Crystal & Space group & Case & Method & Remark & Result & lab value \\
\hline
AgAuS & #63 & - & PBEsol+D3 & - & ΔEf 0.04 eV atom⁻¹ & - \\
SrPbAsBr & #25 & - & PBE+D3(BJ) & doubtful & electron effective mass 0.74 m_0 & - \\
n = 2 Ruddlesden–Popper Sr₃Ti₂O₇ & - & under biaxial strain of +2% in the (001) plane, other dimensions fixed & rigid-ion Morse (force field) & - & E(ε) − E(0) 9.174 meV atom⁻¹; average in-plane stress (tensile positive) 5.279 GPa & - \\
Bi₃SbTe₆ & #160 & -2.4% (0001) biaxial strain & SevenNet-0+D3(BJ) (machine-learned potential) & - & E(ε) − E(0) 5.663 meV atom⁻¹; average in-plane stress (tensile positive) -1.175 GPa & - \\
PbSrHf2O6 & P-6m2 & - & SevenNet-l3i5 (machine-learned potential) & - & ΔEf -2.56 eV atom⁻¹ & - \\
D023 MnPd₃ & #139 & - & GGA-PBE & - & near-Fermi-level density of states (DOS, window half-width ≈ 0.2 eV) 0.867 states/eV per atom; spin polarization around the Fermi energy -5.43 %; max. atomic spin moment ms 3.964 μ_B & ordered moment 4.1 μB (tetragonal, for Mn, 77 K) \\
Ti3IrSi4 & Pm & +0.5% biaxial strain in the (001) plane & GGA-PBEsol & - & cell volume per atom 14.2 Å3/atom & - \\
SnSi₅C₆ & #157 & - & GGA-PBE & - & static dielectric constant 11.3 & - \\